Simulation summary

According to hybrid DFT (HSE06), cubic K2O3Sn2 has a formation energy from the elements of -1.43 eV atom⁻¹.
According to DFT (PBE), MoO3 [Pm-3m] (no spin) has a formation energy from the elements of -1.84 eV atom⁻¹. Experimentally, MoO3 (molybdite, Pnma) has a formation enthalpy of -745.2 kJ/mol (298 K).